{"formula": "gas-phase reaction Al(acac)I2 → Al(acac)I + I", "case": "acac: acetylacetonate", "xc": "RPBE//PBE0-D3(BJ)", "remark": "not checked against measurements", "reaction enthalpy at 298 K [kJ/mol]": 316.9}
{"formula": "MgIn3", "sg": "Pm-3m", "case": "r2SCAN structure", "xc": "HSE06", "ρ₀ × λ, isotropic constant electron mean free path [×10⁻¹⁶ Ω m²]": 9.45}